With PBEsol, we obtain for a (010)-oriented RbHS surface [P21/m, no. 11] (10.1 Å slab) an electron affinity of 1.72 eV.
Calculations on a neutral P-site vacancy in UNi2P2 [I4/mmm, no. 139] (supercell of 25 atoms) with PBEsol yield a density of states within about 0.4 eV of the Fermi level of 1.345 states/eV per atom, a spin polarisation near the Fermi level of 46.51 %, a net spin moment of the cell of 7.49 μB and a largest spin moment on one atom of 1.389 μB.
With LDA, we obtain for Cu a density of states within about 0.4 eV of the Fermi level of 0.288 states/eV per atom.
Calculations on a Mg dopant on a Mn site in MnCoPd3Ni3 [P4mm, no. 99] (1 in every 4 substituted) with PBEsol yield a substitution energy of -0.56 eV.
With HSE06, we obtain for a (10-10)-oriented Sc4Rh2AuCu surface [R-3m, no. 166] (6.6 Å slab) a work function of 3.39 eV.
With SevenNet-l3i5 (machine-learned potential), we obtain for SrNi3 [R-3m, no. 166] a formation energy of -0.04 eV per atom.
With SevenNet-0 (machine-learned potential), we obtain for RhPt2Ge4 [C2/m, no. 12] a lowest optical phonon at the zone centre (negative if imaginary) of 55.44 cm⁻¹.
With PBEsol, we obtain for ScPtAgIn [F-43m, no. 216] a formation energy of -0.67 eV per atom.
With MN15-L, we obtain for Zr4CoP [P4/mcc, no. 124] a density of states within about 0.4 eV of the Fermi level of 0.948 states/eV per atom.
Calculations on a (001) film of Y3AlSe2 (about 13 Å thick (on the ordered crystal's own axes)) with HSE12s yield a calculated band gap of 0.00 eV.
With r2SCAN, we obtain for a neutral Cr-site vacancy in MgMnCr4Se8 [F-43m, no. 216] (supercell of 28 atoms) a net spin moment of the cell of 28 μB and a largest spin moment on one atom of 4.278 μB.
Calculations on a neutral In-site vacancy (14-fold site) in Mg2Pd4In3 [P-3m1, no. 164] (36-atom cell, μi = μi(pure element)) with MACE-MPA-0 (machine-learned potential) yield a formation energy of 0.45 eV.
Calculations on a (010)-oriented Ga2AlP3 surface [Cc, no. 9] (17.3 Å slab) with PBEsol yield a surface energy of 0.98 J/m².
With r2SCAN, we obtain for neutral Mo on the vanadium site in V2MoFe [P4/mmm, no. 123] (32-atom cell, μi = μi(pure element)) a formation energy of 0.81 eV.
With r2SCAN+D3(BJ), we obtain for a Ge dopant on a S site (site 1 of 3) in 6H-ZnS (1 in every 24 substituted) a substitution energy of 4.63 eV.
With r2SCAN, we obtain for Au substituting for Ru in RuIr2Cu2Al4 [C2] (1 in 4) a substitution energy of 0.19 eV.